DFT results

Al3GaO6 [Pc], +2% uniaxial strain along [010] by DFT-PBEsol => static dielectric constant ε_0 13.5